YSc2Cu2 [Cmcm] by r²SCAN -> mean Bader charge (Y) 1.39 e, mean Bader charge (Sc) 1.10 e, mean Bader charge (Cu) -1.67 e
Mg3Ni2Rh [P-3m1] by r²SCAN -> mean Bader charge (Mg) 1.57 e, mean Bader charge (Ni) -1.33 e, mean Bader charge (Rh) -2.04 e
Pd9 Sb2 Te1 [P4/mmm, tetragonal] by r²SCAN -> mean Bader charge (Pd) -0.17 e, mean Bader charge (Sb) 0.67 e, mean Bader charge (Te) 0.16 e
B1 La1 Pd3 Pt1 [P6/mmm, hexagonal] by r²SCAN -> mean Bader charge (La) 1.65 e, mean Bader charge (Pd) -0.34 e, mean Bader charge (Pt) -0.71 e, mean Bader charge (B) 0.07 e
As1 In1 S4 [I-4, tetragonal] by r2SCAN+rVV10 -> mean Bader charge (In) 1.34 e, mean Bader charge (As) 1.18 e, mean Bader charge (S) -0.63 e
C4 Cd1 Mg3 O12 [R32, rhombohedral] by r²SCAN -> mean Bader charge (Mg) 1.78 e, mean Bader charge (Cd) 1.44 e, mean Bader charge (C) 2.41 e, mean Bader charge (O) -1.37 e
La3 Sc1 Se6 [Cmc21, orthorhombic] by r2SCAN+rVV10 -> mean Bader charge (La) 1.87 e, mean Bader charge (Sc) 1.76 e, mean Bader charge (Se) -1.23 e
Cr2 Te4 V1 [C2/m, monoclinic] by r²SCAN -> mean Bader charge (Cr) 1.00 e, mean Bader charge (V) 1.10 e, mean Bader charge (Te) -0.77 e